Simulation summary

1. hexagonal Cr3CoBe3B2 (chromium cobalt beryllium boride) in #189, (21-31) surface plane: PBEsol surface energy 3.40 J/m2
2. cubic Sn3S4 (tin sulfide) in #221, (211) surface plane: r2SCAN+rVV10 surface energy 0.15 J/m2
3. Co5In11 in P2/m, (100) surface: r²SCAN (remark: perhaps lowered by a distortion) surface energy 0.93 J/m2
4. cubic Ir4Zn3Al intermetallic in #229, (211) surface plane: r²SCAN surface energy 2.40 J/m2